crystal & symmetry & case & functional & remark & result & lab value \\
\hline
Ag2C4KN4Na & P2/m & under an applied pressure of 2 GPa & PET-OMat-S (machine-learned potential) & - & lowest zone-center optical phonon frequency (negative if imaginary) 27.84 cm⁻¹ & - \\
YLuTi2N2O4 & C2 & - & r2SCAN & - & ε∞ (isotropic average) 7.086; direction-averaged n(0) 2.662 & - \\
BaTl2As2 & R-3m & - & LDA & doubtful: it includes the strain energy of another functional's geometry & enthalpy of formation -0.42 eV per atom & - \\
Ag2BrCl3Na2 & P4/mmm & - & r2SCAN & - & mass density 4.135 g cm⁻³; average nearest-neighbor distance 2.792 Å; a 5.676 Å; c 5.584 Å; average distance between Na and its 6 nearest neighbours 2.823 Å; average distance between Ag and its 6 nearest neighbours 2.823 Å & - \\
TiCu2Al intermetallic & P6_3/mmc & - & r²SCAN+D3(BJ)-ATM & - & calculated band gap Eg 0.00 eV & - \\
epsilon-Ag3Sn & Pmmn & (001) in-plane biaxial strain of +1% & MACE-MPA-0 (machine-learned potential) & - & lowest zone-center optical phonon frequency (negative if imaginary) 49.44 cm⁻¹ & - \\
manganese aluminum silicide (Mn4Al3Si) & P4/mmm & - & PBEsol & - & atomic volume 12.0 Å^3/atom & - \\
ordered Ta0.25Nb0.75Mo & Pmmm & - & HSE06 & without LO-TO splitting & top zone-centre optical mode 259 cm⁻¹ & - \\
BaLaTi2O5 & P4/mmm & - & PBEsol & - & lowest zone-center optical phonon frequency (negative if imaginary) 94.30 cm⁻¹; basal-plane ρe-ph at 300 K 25.16 μΩ cm; phonon-limited resistivity along the c axis at 300 K 116.6 μΩ cm; electron-phonon coupling constant λ 0.358; electron MFP at 300 K 7.056 nm & - \\
Cu4In3AuSn4 intermetallic & I-42m & - & r2SCAN & - & enthalpy of formation -0.01 eV per atom & - \\
InBi & I4/m & - & TM & - & density of states N(E) averaged over approximately EF ± 0.2 eV 0.523 states/eV per atom & - \\
TaNbW2 & P2/m & - & PBEsol & - & Hill-averaged Poisson ratio 0.355; polycrystalline longitudinal sound velocity 4.764 km/s; polycrystalline transverse sound velocity 2.261 km/s; elastic-constant Debye temperature TD 297.7 K & - \\
CdSe3TeZn3 & R3m & - & PBEsol & - & atomic volume 25.1 Å^3/atom & - \\
AgAsO4Sr & Cmcm & - & vdW-DF-cx & - & enthalpy of formation -1.73 eV per atom & - \\
wurtzite MgTe & P6_3mc & (0001) in-plane biaxial strain of -1.5% & HSE06 & - & calculated Eg^dir 3.320 eV; E_strain 3.177 meV atom⁻¹; mean biaxial stress (tension positive) -1.008 GPa & unstrained MgTe (β, wurtzite, P63mc): band gap = 3.49 eV (direct) \\
MnFePtGa intermetallic & F-43m & constrained to the MnFeNiGa lattice & TM & - & magnetic moment 1.01 Bohr magnetons per atom & - \\
InSbSeTe2 & C2/m & uniaxially strained by +3% along [010] & MACE-MPA-0+D3(BJ) (machine-learned potential) & without LO-TO splitting & top zone-centre optical mode 165 cm⁻¹ & - \\
zinc-blende BeSe & F-43m & - & M11 & - & calculated Eg^dir 9.758 eV & smallest direct gap = 5.5 eV (zincblende, direct gap at zone centre) \\
ordered W0.5Mo0.5N & P3m1 & - & r2SCAN & - & density of states N(E) averaged over approximately EF ± 0.2 eV 0.639 states/eV per atom; average Fermi velocity 3.738 10⁵ m/s; free-carrier plasma energy averaged over all directions 5.149 eV; bare in-plane plasma frequency ωp,ab 4.541 eV; Drude plasma energy ħω_p along the c axis 6.187 eV; ρ × λ (directional average) 9.216 10⁻¹⁶ Ω m² & - \\
Cu4Sn2S2Te3Se & P1 & - & PBEsol & - & density of states N(E) averaged over approximately EF ± 0.4 eV 0.320 states/eV per atom; largest normal-mode wavenumber at the simulation cell's Brillouin-zone center 301.0 cm⁻¹; ΔE_mix vs. Cmc21 Cu2SnSSe2 and Cmc21 Cu2SnSTe2 4.942 meV atom⁻¹ & - \\
scandium selenide (Sc2Se3) & R-3m & - & TPSSh & - & calculated band gap Eg 1.97 eV & Sc2Se3 (Fddd): band gap = 2.13 eV \\
MoN2RuTiV & C2 & - & PBEsol & doubtful: it relaxed to a cell whose proportions differ from the given one's by over 8% & atomic volume 11.1 Å^3/atom & - \\
AsK3O9Ta2 & P-3m1 & - & DSH+SOC & - & calculated band gap Eg 5.32 eV & - \\
Hg3Se2Sn2Te3 & R3m & - & PET-OMat-S (machine-learned potential) & without LO-TO splitting & top zone-centre optical mode 141 cm⁻¹ & - \\